Simulation summary

r2SCAN gives Ga11Ti2V11O48 (P1) a shear modulus of 77 GPa and a Young's modulus of 202 GPa.

r2SCAN+rVV10 gives BiZnAlS4 (P4/nnc) a shear modulus of 27 GPa and a Young's modulus of 67 GPa.

r2SCAN predicts that Sc2In2Te3Se (R3m) has a shear modulus of 23 GPa and a Young's modulus of 57 GPa.

PBEsol predicts that TlPt3O6 (Cmmm) has a shear modulus of 71 GPa and a Young's modulus of 190 GPa.